Computed values

r2SCAN with HSE06 band edges run on Nb3Rh on ZnO(10-10) (remark: this method failed its lab check) finished: Schottky barrier to the conduction band = -0.03 eV, Schottky barrier to the valence band = 2.53 eV
r2SCAN with HSE06 band edges run on ScGa on Ge(001) (remark: this method failed its lab check) finished: Schottky barrier to the conduction band = 0.30 eV, Schottky barrier to the valence band = 0.35 eV
r2SCAN with hybrid band edges run on a-Hf0.9La0.1O1.95 in contact with Si (remark: a learned potential made the glass; this method failed its lab check) finished: conduction-edge offset (barrier for electrons) = 1.667 eV, valence-edge offset (barrier for holes) = 3.292 eV
r2SCAN with HSE06 band edges run on TiCu on c-BN(001) (remark: this method failed its lab check) finished: Schottky barrier to the conduction band = 3.23 eV, Schottky barrier to the valence band = 2.55 eV